Within r2SCAN+rVV10, MoO2Cl2 adsorbed at the fluorinated (-111) face of monoclinic HfO2, 18.3 F per square nanometre (undissociated, 0.76 molecules/nm²) (remark: the surface is metastable, as it has a lower form; a bond of the surface opens) is found to have a minimum Mo-F distance between adsorbate Mo and surface F of 2.34 Å, a minimum O-Hf distance between adsorbate O and surface Hf of 2.18 Å, a largest Δd(Mo-O) on adsorption of 0.074 Å and a largest Δd(Mo-Cl) on adsorption of -0.024 Å.